{"formula": "hydroxylated m-HfO2(-111) with 2.3 terminal and 2.3 bridging OH groups per nm²", "case": "band of the antisymmetric deformation of CH3 bonded to Si (4 modes per cell) at the reacting site after the step O-H* + SiMe2(NMe2)2 → O-SiMe2(NMe2)* + HNMe2, 1.3 nm² supercell", "xc": "r2SCAN+rVV10", "remark": "not checked against measurements; the product may have lower forms", "IR intensity per cell with the field normal to the surface [km/mol]": 2.1}
{"formula": "hexagonal lanthanum oxide", "case": "complex formed by a H interstitial defect and a H interstitial defect, charge -1, spin 1/2, about C2 symmetry, nucleus: La with 7 O at 2.35 to 2.87 Å and 1 H at 2.66 Å, 4.78 Å from the atom with the most spin, mean of 2 alike", "xc": "PBEsol on HSE06 geometries", "remark": "this charge is never the stable one", "net spin within the atom's Voronoi cell [electrons]": 0.005}
{"formula": "HZO", "sg": "P21", "case": "Al-for-Zr substitution, ordered alloy", "xc": "DD-RSH-CAM", "remark": "this method missed its lab check", "most positive thermodynamically stable charge state [e]": 1, "q_min (lowest stable charge state) [e]": -1}
{"formula": "gaseous Ni(CO)2(py)", "case": "name: dicarbonyl(pyridine)nickel", "xc": "ωB97X-D3(BJ)", "Hirshfeld atomic charge of Ni [e]": -0.06, "Hirshfeld partial charge on each coordinated CO [e]": -0.09, "Hirshfeld charge on the pyridine ligand [e]": 0.24}
{"formula": "gas-phase silylation MoH2Cp2 + SiH2Cl2 → MoH(SiHCl2)Cp2 + H2", "xc": "transition-state theory with Eckart tunneling on PW6B95-D3(BJ)//ωB97X-D3(BJ)", "remark": "not checked against measurements", "log₁₀ of the second-order rate constant (cm³ molecule⁻¹ s⁻¹) in the infinite-pressure limit at 100 °C": -34.8, "log₁₀ of the second-order rate constant (cm³ molecule⁻¹ s⁻¹) in the infinite-pressure limit at 200 °C": -30.3, "log₁₀ of the second-order rate constant (cm³ molecule⁻¹ s⁻¹) in the infinite-pressure limit at 300 °C": -27.4, "log₁₀ of the second-order rate constant (cm³ molecule⁻¹ s⁻¹) in the infinite-pressure limit at 400 °C": -25.2}
{"formula": "atomic F adsorbed on α-cristobalite SiO2(101) with 4.9 NH2 per nm²", "case": "coverage 0.61 per nm², reacted: HF (with H from the surface, unbound)", "xc": "HSE06-D3//r2SCAN+rVV10", "remark": "not checked against measurements; the surface is metastable, as it has a lower form; other products may be lower", "reactive chemisorption energy, gas-phase reference (negative = exothermic) [eV]": -1.63}
{"formula": "the aqueous cleavage of the Si-C bond of Si(CH2SiH3)2F-CH2SiH3 (a cluster model of SiC or SiCO) by HF2⁻", "case": "3 further explicit waters, etchant at 1 mol/L, direct path with no adduct", "xc": "ωB97M-V/SMD//B3LYP-D4", "remark": "this method missed its lab check; B3LYP-D4 and ωB97M-V disagree, so the saddle may be misplaced", "contribution of the gas-phase electronic energy to Δ‡G at T = 25 °C [kJ mol⁻¹]": 48.8, "ΔΔG‡_solv (continuum model, 25 °C) [kJ mol⁻¹]": 52.4, "ΔZPE term of the free-energy barrier ΔG‡ at 25 °C [kJ mol⁻¹]": -0.3, "thermal enthalpy contribution to ΔG‡ at 25 °C [kJ mol⁻¹]": 2.9, "entropic contribution (−TΔS‡) to the Gibbs free energy of activation at 25 °C [kJ mol⁻¹]": 49.9}
{"formula": "amorphous phase of InGaZnO4 (3 K/ps quench)", "case": "O atom (of a hydroxyl; neighbours Zn at 2.05 Å (which has 5 O), Zn at 2.08 Å (5 O), In at 2.34 Å (5 O); H at 0.973 Å; 0.97 Å from the defect) at interstitial H (charge +1; as a hydroxyl; nearest metals Zn at 2.5 Å, Zn at 2.6 Å, In at 2.7 Å, Zn at 2.9 Å and Zn at 3.0 Å)", "xc": "LAK on r2SCAN geometries", "remark": "such values missed their lab check; a learned potential made the glass", "C_Q(¹⁷O) [MHz]": -6.81, "EFG tensor asymmetry": 0.48}
{"formula": "amorphous indium gallium oxide with an atomic In:Ga ratio of 1:1", "case": "O atom (bonded to 2 In and 2 Ga; 3.09 Å from the defect) at interstitial H (charge -1; as H on metal; nearest metals In at 1.8 Å, Ga at 2.1 Å, In at 2.3 Å, Ga at 3.3 Å and In at 3.4 Å)", "xc": "HSE06 on r2SCAN geometries", "remark": "such values missed their lab check; a learned potential made the glass; usually not the lowest form at this charge", "C_Q(¹⁷O) [MHz]": -1.59}
{"formula": "AlN(10-10) with each topmost Al capped by one NH2 and each topmost N by one H", "case": "etch step *Al + *NH2 + HF(g) + HF(g) → *Al-F + HF(g) + NH3(g) (HF turning NH2 into NH3, with a second HF as the proton's relay), 0.93 nm² supercell", "xc": "r2SCAN+rVV10", "slab HOMO energy vs. vacuum before the reaction step [eV]": -5.28, "lowest unoccupied level of the slab relative to the vacuum level before reaction [eV]": -1.14, "highest occupied orbital energy ε_HOMO of the slab relative to E_vac (post-step, any volatile product removed) [eV]": -5.56, "lowest unoccupied energy level of the slab relative to vacuum after the reaction step and removal of any gaseous product [eV]": -1.39}
{"formula": "CoSi2(111) (bare, Si-Co-Si termination)", "case": "Al atom (bonded to 3 C, and to Si and Co of the surface) of intact adsorbed AlMe3, θ = 0.91 nm⁻²", "xc": "RPBE ΔSCF on r2SCAN+rVV10 geometries", "remark": "its lab check passed, but had no case like this; its calibration, in a metal, may not carry over; at best metastable, as a reacted form is lower", "BE(Al 2p3/2) relative to the Fermi edge with single-line experimental calibration [eV]": 72.57}
{"formula": "Nb-O bond-breaking step in wet etching of Nb2O5 (modeled by the NbO(OH)2-ONbO(OH)2 cluster) by liquid water", "case": "hydrolytic cleavage in neat water with 3 additional explicit waters", "xc": "ωB97M-V/SMD//B3LYP-D4", "remark": "this method missed its lab check; the metal has fewer neighbors than in many solids, so may react far more easily than its film; the metal may hold too few waters; ωB97M-V's barriers on metals are below measured ones; forms with a further bridge, which can be much lower, were left out", "contribution of the gas-phase electronic energy to Δ‡G at T = 25 °C [kJ mol⁻¹]": 16.1, "ΔΔG‡_solv (continuum model, 25 °C) [kJ mol⁻¹]": 50.8, "ΔZPE term of the free-energy barrier ΔG‡ at 25 °C [kJ mol⁻¹]": -11.3, "thermal enthalpy contribution to ΔG‡ at 25 °C [kJ mol⁻¹]": 0.7, "entropic contribution (−TΔS‡) to the Gibbs free energy of activation at 25 °C [kJ mol⁻¹]": -3.5}
{"formula": "Si(111), with one Cl on each top Si atom, after adsorbing 6.9 Cl per nm²", "case": "reaction Cl(g) → Cl(surface), 1.15 nm² cell", "xc": "rev-vdW-DF2//r2SCAN+rVV10", "remark": "r2SCAN+rVV10 missed its lab check on metals; a rebuilt layer, which a real surface needn't reach", "mean differential reaction energy over the range from zero to this coverage [eV]": -2.56}
{"formula": "Rh6SrAs4", "sg": "P-6m2", "case": "cell and coordinates from the r²SCAN meta-GGA", "xc": "r2SCAN + Boltzmann transport with a constant mean free path", "remark": "this method missed its lab check; a component's sign depends on the scattering that is assumed; the bands' parts of the mean Hall coefficient nearly cancel, so unequal scattering could change even its sign", "ordinary Hall effect (OHE) coefficient in a weak a-axis magnetic field at 295 K (negative for electrons) [×10⁻¹⁰ m³/C]": -1.31, "low-field ordinary RH (295 K, H ∥ c) [×10⁻¹⁰ m³/C]": -0.176, "ordinary RH at 295 K (low-field limit, directional average, negative if electron-like) [×10⁻¹⁰ m³/C]": -0.935}
{"formula": "amorphous Al2O3 with 7.2 OH groups/nm²", "case": "Mo atom (bonded to 6 F, and to O of the surface) of intact adsorbed MoF6, θ = 0.90 nm⁻²", "xc": "PBEsol ΔSCF on r2SCAN+rVV10 geometries", "remark": "its lab check passed, but had no case like this; one small patch, and a learned potential made the glass; the surface is metastable, as it has a lower form; includes a rearrangement of the slab; its calibration, in a metal, may not carry over; at best metastable, as a reacted form is lower; a bond of the surface opens; less sure, as electrons probably drifted into a level that the hole pulls down; functionals disagree widely; less sure for a transition metal in a compound", "Mo 3d5/2 XPS peak position on a binding-energy scale zeroed at the adsorbate-free surface's vacuum level and calibrated with one measured line [eV]": 239.13}
{"formula": "amorphous In-Ga-Zn oxide (In:Ga:Zn = 5:1:6)", "case": "O atom (neighbours Zn at 1.98 Å (which has 5 O), In at 2.08 Å (5 O), In at 2.18 Å (6 O), Zn at 2.38 Å (5 O)), defect-free, quenched sample 1, 1 eV broadening, energy scale calibrated to ZnO's measured peak", "xc": "r2SCAN with a full core hole", "remark": "such values missed their lab check; a learned potential made the glass", "oxygen K-edge XAS onset (0.25 Mb cross-section threshold) [eV]": 531.34, "centroid energy of the O K-edge absorption spectrum between 528 and 548 eV [eV]": 538.26, "O K-edge XANES peak energy (peak 1 of 3) [eV]": 533.6, "energy of the 2nd of 3 maxima in the oxygen K-edge X-ray absorption spectrum [eV]": 536.1, "photon energy at the 3rd of 3 O K-edge absorption maxima [eV]": 543.3}
{"formula": "interstitial F at the Σ3 (112)[1-10] symmetric tilt grain boundary in L12 Al3Sc", "case": "one segregated atom for every 1.64 nm² of boundary", "xc": "r2SCAN", "remark": "not checked against measurements; the host has moments that may be an artifact; the cut leaves faces that lie above the crystal's plain ones", "Rice-Wang strengthening energy per solute atom (positive = strengthening, negative = embrittling), solute in its most stable site on either fracture surface [eV]": -2.08, "solute-induced change in work of separation, with the solute at its most stable site on either fracture surface [J/m2]": -0.20, "ΔE_seg,surf vs interstitial site in bulk Al3Sc, most stable site on either fracture surface, negative if bound [eV]": -3.22}
{"formula": "1T-HfS2 (monolayer, free-standing), defect: Cl adatom", "xc": "HSE06", "remark": "not checked against measurements", "E^f[D^0] with Cl2(g) as the reservoir [eV]": 0.82}
{"formula": "5-layer stack of MoS2 in AbA BaB CbC BaB AbA stacking", "case": "stacking order: bottom → top, anions: uppercase", "xc": "rev-vdW-DF2", "remark": "not checked against measurements", "van der Waals gap between the facing atomic planes of layers 1 and 2 from the bottom [Å]": 3.041, "van der Waals gap between the facing atomic planes of layers 2 and 3 from the bottom [Å]": 3.017, "van der Waals gap between the facing atomic planes of layers 3 and 4 from the bottom [Å]": 3.017, "van der Waals gap between the facing atomic planes of layers 4 and 5 from the bottom [Å]": 3.041}
{"formula": "neutral Ar atom interacting with a neutral Xe atom in vacuum", "case": "pair energy minus the sum of the isolated-atom energies, lowest state found", "xc": "scalar-relativistic CCSD(T)", "remark": "the same calculation in r2SCAN missed its lab check on noble gases' repulsion below 80 eV", "E_int at R = 0.4 Å [eV]": 3139.6, "E_int at R = 0.45 Å [eV]": 2293.5, "E_int at R = 0.5 Å [eV]": 1728.3, "E_int at R = 0.6 Å [eV]": 1013.7, "E_int at R = 0.7 Å [eV]": 616.7, "E_int at R = 0.8 Å [eV]": 401.8}
{"formula": "4H-silicon carbide", "case": "complex formed by a P-for-Si substitution and a missing Si atom, 4H host, -1 charge state, spin-1 center at hexagonal and quasi-cubic Si sites, symmetry close to Cs", "xc": "PBEsol on HSE06 geometries", "remark": "such values missed their lab check; not corrected for spin contamination", "spin-spin contribution to the zero-field splitting D [MHz]": 1682, "absolute value of the rhombic ZFS parameter E (spin-spin part) [MHz]": 267}
{"formula": "SF4(ads) on clean Rh(111)", "case": "coverage 1.01 × 10¹⁴ cm⁻², molecular state", "xc": "rev-vdW-DF2", "remark": "the same calculation in r2SCAN+rVV10 missed its lab check", "binding energy to the surface (negative if bound) [eV]": -1.09}
{"formula": "CaF2", "sg": "Fm-3m", "case": "interstitial Ru", "xc": "G0W0@r2SCAN + r2SCAN relaxation energies", "remark": "a lower state may be missing; less sure for a partly filled d or f shell; a charge may not be stable; an unsure finite-size correction; the host's gap may be too narrow; not converged with the cell's size; not checked against measurements", "transition level (-3/-4) above Ev [eV]": 11.05}
{"formula": "dissociative electron attachment to gas-phase SiClBr2I yielding SiClBr2⁻ + I", "xc": "CCSD(T)//ωB97X-D3(BJ)", "remark": "not checked against measurements", "thermochemical threshold at 0 K [eV]": -0.10}
{"formula": "bare W(110)", "case": "reaction SiH2(NEt2)2 → SiH(NEt2)2* + H* (SiH2(NEt2)2 = bis(diethylamino)silane) at a full inhibitor layer of aniline (bound by aniline → C6H6N* + ½ H2; 2.0 per nm²), less one molecule per cell,, 1.48 nm² cell", "xc": "r2SCAN+rVV10", "d(Si–H) of the reacting pair at the TS [Å]": 2.18, "d(Si–W) of the reacting pair at the TS [Å]": 2.48, "d(H–W) of the reacting pair at the TS [Å]": 1.77}
{"formula": "the aqueous cleavage of the Si-C bond of SiF3-CH3 (a cluster model of a low-k organosilicate) by HF2⁻", "case": "3 further explicit waters, etchant at 1 mol/L, associative path", "xc": "ωB97M-V/C-PCM//B3LYP-D4", "remark": "this method missed its lab check; the change with temperature is unreliable", "base-10 logarithm of the per-bond Eyring rate in s⁻¹ at 80 °C and an etchant concentration of 1 mol L⁻¹": -5.5}
{"formula": "atomic F on the Al-terminated θ-CuAl2(001) surface", "case": "4 F* per cell, areal density 5.5 nm⁻², weakest-binding F at its minimum-energy site, other F* staying adsorbed", "xc": "rev-vdW-DF2", "z(F) − z(top atoms of clean surface) [Å]": 2.10, "d_min(F–Al) [Å]": 1.69, "distance d_F–F to the nearest neighbouring F of the overlayer [Å]": 2.63, "net charge on fluorine (Bader partitioning) [e]": -0.85}
{"formula": "bulk BaTiO3 with the polar tetragonal P4mm structure", "case": "at -2% biaxial strain in its (001) plane", "xc": "RPBE on r2SCAN+rVV10 geometries", "remark": "not checked against measurements", "theoretical band-gap energy [eV]": 1.96}
{"formula": "Si0.5Ge0.5(100), with OH on each dimer's Si and H on its Ge, on alternate sides of the row", "case": "reaction O-H* + SiMe3(NMe2) → O-SiMe3* + HNMe2 (SiMe3(NMe2) = (dimethylamino)trimethylsilane), 1.22 nm² slab cell, gas phase at 10 Pa", "xc": "transition-state theory on rev-vdW-DF2//r2SCAN+rVV10", "remark": "this method missed its lab check on sticking probabilities; one random arrangement of the alloy", "Arrhenius activation energy for reaction from the adsorbed state (250 °C) [eV]": 0.55, "common logarithm of the forward reaction rate coefficient (per second, from the adsorbed state) at 250 °C": 6.4, "log10(k_−1/s⁻¹) for the reverse step at 250 °C": 1.8, "log10 of the reactive sticking coefficient at 250 °C": -4.5}
{"formula": "gas-phase ion-pair formation e⁻ + SeMe(NHMe) → Se(NHMe)⁺ + CH3⁻ + e⁻", "xc": "ωB97M-V//ωB97X-D3(BJ)", "remark": "not checked against measurements", "thermochemical threshold at 0 K [eV]": 10.31}
{"formula": "substitutional N on a threefold-coordinated Si site with three Si neighbors near the HfO2/Si(001) interface", "case": "depth 0.7 Å in the Si, lower (001) face against HfO2, interface 2", "xc": "TASK", "remark": "one site in one model; shallow levels aren't counted; its depth differs with its charge", "stable charge state q for EF = EV (Si) [e]": 0.00, "q(EF = EC), Si [e]": -2}
{"formula": "MoSi2", "sg": "I4/mmm", "case": "W on Si's site, rich limits set by the pure elements or spontaneous vacancies, ignoring other compounds", "xc": "RPBE on r2SCAN geometries", "remark": "not checked against measurements; may not be converged with the cell's size", "heat of solution of bulk tungsten at the Mo-rich limit [eV]": 2.77, "heat of solution of bulk tungsten at the Si-rich limit [eV]": 3.46}